Simulation summary

MoSe₂ (P6̄m2) | HSE06+D3 | net moment: 0.00 μB per atom
V₂O₅·3H₂O(001) (P1) | r2SCAN+rVV10 | semilocal ionisation energy: 9.62 eV | semilocal electron affinity: 7.88 eV
ordered Hf₀.₅Ti₀.₅O₂(001) (C2/c), on: cation | r²SCAN | adsorption energy of H2O on a metal or metalloid ion: -0.85 eV | adsorption energy of NH3 on a metal or metalloid ion: -1.12 eV | adsorption energy of H2O on a metal or metalloid ion less that of NH3: 0.28 eV
Ga₄CuAs₃S₂ (I4̄m2) | DD-r2SCANH with spin-orbit coupling | excess of the least direct gap over the band gap by DD-r2SCANH: 0.00 eV